Simulation summary

the reaction Ir(cod)(Cp)* + O* → Ir(Cp)* + cyclo[CH(O)CH2CH2CHCHCH2CH2CH]* on Ir(211) (cod: 1,5-cyclooctadiene) was studied in rev-vdW-DF2 (remark: this method missed its lab check; a much lower path may exist; only an estimate, as no saddle converged), where its E_a relative to separately adsorbed reactants equals 5.31 eV. Within optB88-vdW//rev-vdW-DF2, the reaction Ru(dmpd)* + O* → Ru* + CH3C(CH2)CHC(CH3)CH2O* on Ru(0001) (dmpd: 2,4-dimethylpentadienyl) (remark: the same calculation in rev-vdW-DF2 missed its lab check; the saddle is only one stage's, and another may be higher; DFT didn't follow the whole path; the saddle is mainly another motion than the bond's breaking) is found to have an E_a relative to separately adsorbed reactants of 2.40 eV. Within r2SCAN+rVV10//rev-vdW-DF2, the reaction Rh(hfac)(CO)2* + O* → Rh(CF3C(O)CC(CF3)O)(CO)2* + OH* on Rh(211) (hfac: hexafluoroacetylacetonate) (remark: the same calculation in rev-vdW-DF2 missed its lab check; the slab's lower magnetic state isn't used) is found to have an E_a relative to separately adsorbed reactants of 1.94 eV. Within optB88-vdW//rev-vdW-DF2, the conversion of adsorbed N2H4 and adsorbed oxygen into adsorbed NH2NH and adsorbed OH on Mo(110) (remark: the same calculation in rev-vdW-DF2 missed its lab check; the barrier may be too low, as DFT didn't follow the whole path) is found to have an E_a relative to separately adsorbed reactants of 0.70 eV.